Simulation summary

compound, case, method, remark, C_Q(¹⁷O) [MHz]
"In-Ga-Zn oxide (amorphous, 1:1:4 metal atomic ratio)", "O atom (bonded to 1 In, 1 Ga and 1 Zn; 2.81 Å from the defect) at interstitial H (charge -1; as H on metal; nearest metals Ga at 1.6 Å, In at 2.2 Å, Zn at 2.5 Å, In at 3.4 Å and Ga at 3.5 Å)", LAK on r²SCAN geometries, such values missed their lab check; a learned potential made the glass; usually not the lowest form at this charge; includes a lasting rearrangement of the glass, 3.79